With HSE06, we obtain for H_i point defect near the interface of a-HfO2 on a-Al2O3 (0.8 Å into the amorphous Al2O3 from interface 2, bonded to 1 O at charge +1, bonded to 2 Hf at charge -1) (remark: one site in one model; a metastable level; the H stays a proton, with its electrons on the stack's own atoms; a charge may be bound only by the small cell; its depth differs with its charge; this method missed its lab check; includes rebonding) a vertical level above valence band of amorphous HfO2 (charge 0 to +1) of 2.93 eV, a relaxation energy after the vertical transition (charge 0 to +1) of 2.02 eV and a mass-weighted displacement ΔQ between the charge states (+1/0) of 21.9 amu^½ Å.

Calculations on V_O near the a-HfO2/a-SiO2 interface (3.1 Å into the amorphous SiO2 from interface 1, at a site bonded to 2 Si) with HSE06 (remark: one site in one model; this method missed its lab check) yield a vertical level above valence band of amorphous HfO2 (charge -2 to -1) of 4.13 eV, a relaxation energy after the vertical transition (charge -2 to -1) of 1.37 eV and a mass-weighted displacement ΔQ between the charge states (-1/-2) of 8.0 amu^½ Å.